Computed values

When neutral V(Ni) (site 4 of 9) in intermetallic Fe₃Co₃PdNi₉ (space group Pm) (32-site supercell, all Δμ = 0 relative to the elemental phases) is calculated with r²SCAN, the energy of formation is 1.46 eV. When the (010) surface of CuBSe2 (space group Pna21) (3.7 Å film) is calculated with GGA-PBEsol, the electron affinity is 3.78 eV. When Mn substituting for Ir in NaPbIrH6 (space group F-43m) (1 in 4) is calculated with HSE (remark: doubtful: it includes the strain energy of another functional's geometry), the substitution energy E_sub is 3.42 eV. We ran MS-B86bl on the vanadium bismuth oxide VBiO₃ (space group Pnma) and found that its net magnetization is 0.40 μ_B/atom.